First-principles data

When C4H8AgNO3S2 (P21/c) is calculated with r2SCAN+rVV10, the principal EFG component Vzz at the Ag site is -15.4 ×10²¹ V/m², the EFG asymmetry parameter η at the Ag site is 0.12, the principal EFG component Vzz at the N site is 0.47 ×10²¹ V/m², the EFG asymmetry parameter η at the N site is 0.71, the N quadrupolar coupling magnitude is 0.234 MHz and the highest N NQR frequency is 0.217 MHz. When MnSnF4 (C2) is calculated with HSE06 hybrid DFT, the calculated band gap is 4.54 eV. We ran r2SCAN meta-GGA on CoIr5 (P-62m) and found that its electron occupation of the 3d subshell per cobalt atom is 7.6, its centre of gravity of the occupied Co 3d states with respect to the Fermi energy is -2.87 eV, its electron occupation of the 5d subshell per iridium atom is 7.9 and its centre of gravity of the occupied Ir 5d states with respect to the Fermi energy is -4.04 eV. We ran r2SCAN meta-GGA on CaAg3Al5 (Cmcm) and found that its principal EFG component Vzz at the Ca site is 1.42 ×10²¹ V/m², its EFG asymmetry parameter η at the Ca site is 0.52, its Ca quadrupolar coupling magnitude is 1.40 MHz and its highest Ca NQR frequency is 0.291 MHz. When CsNa2PuI6 (R3) is calculated with r2SCAN+rVV10, the plutonium site moment is 4.93 μ_B. We ran r2SCAN meta-GGA on TaNbBeB (Amm2) and found that its ⟨q_Bader⟩(Ta) is 0.92 e, its ⟨q_Bader⟩(Nb) is 0.75 e, its ⟨q_Bader⟩(Be) is 0.63 e and its ⟨q_Bader⟩(B) is -2.31 e. We ran r2SCAN meta-GGA on BaGe2F6 (C2/c) and found that its rate of change of the band gap with pressure is -22.3 meV/GPa, its calculated band gap volume deformation potential is 0.54 eV, its calculated V(∂Eg^dir/∂V) is 1.56 eV and its bulk modulus is 24.2 GPa. We ran r2SCAN+rVV10 on KCuTiBr6 (C2) and found that its density-of-states mass of conduction electrons is 13 m_e, its electron effective density of states (Nc) at 300 K is 1.1e+21 cm^-3, its splitting between the lowest and second-lowest conduction bands is 0.01 eV, its mh* is 2.8 m_e, its mdh* is 5.9 m_e and its 300 K effective density of valence-band states NV is 3.6e+20 cm^-3. We ran r2SCAN+rVV10 on La6Bi2TeSe3 (C2/m) and found that its principal EFG component Vzz at the Bi site is -1.38 ×10²¹ V/m², its EFG asymmetry parameter η at the Bi site is 0.36, its Bi quadrupolar coupling magnitude is 14.1 MHz, its highest Bi NQR frequency is 2.32 MHz, its principal EFG component Vzz at the Te site is 2.82 ×10²¹ V/m² and its EFG asymmetry parameter η at the Te site is 0.93. When C7H10F6O3 (P21) is calculated with r2SCAN+rVV10, the rate of change of the band gap with pressure is 113 meV/GPa, the calculated band gap volume deformation potential is -1.28 eV, the calculated V(∂Eg^dir/∂V) is -2.11 eV and the bulk modulus is 11.3 GPa. We ran HSE06 hybrid DFT on Cs2UNb3O12 (R-3m) and found that its calculated lowest direct bandgap is 0.39 eV. When CsPmMo2O8 (P-3m1) is calculated with r2SCAN meta-GGA, the shortest Mo–O bond length is 1.72 Å, the shortest Pm–O bond length is 2.33 Å and the shortest Cs–O bond length is 3.26 Å.